Calculated properties

Compound  Symmetry  System  Functional  Remark  ⁹¹Zr anisotropic hyperfine coupling constant b (A∥ = a + 2b) [MHz]
monoclinic ZrO2  P21/c  Ga on Zr's site next to Ge on Zr's site, charge 0, spin 1/2, about C1 symmetry, nucleus: Zr with 7 O at 2.09 to 2.25 Å, 3.36 Å from the atom with the most spin  HSE06 hybrid DFT  a lower, rearranged state exists; the isotropic part lacks core polarization  0.22
ordered Hf0.5Zr0.5O2  Pc, no. 7  Y substitutional on Hf next to H in an interstitial position, polar orthorhombic phase, Hf and Zr in alternate (001) planes, charge +1, spin 1/2, about C1 symmetry, nucleus: Zr with 7 O at 2.06 to 2.24 Å, 2.16 Å from the atom with the most spin  PBEsol on HSE06 geometries  the isotropic part lacks core polarization  -0.31
hexagonal lanthana  P-3m1, no. 164  Si substitutional on La next to a Zr substitutional on La, charge +1, spin 1/2, about Cs symmetry, nucleus: Zr with 5 O at 2.04 to 2.45 Å and 1 Si at 3.09 Å, part of the defect and with the most spin  r2SCAN on HSE06 geometries  hardly checked against measurements for such a metal; this charge is never the stable one; the orbital term is left out, and may be large; the isotropic part lacks core polarization; in a test radical the isotropic part was over 25% off the all-electron value  -2.07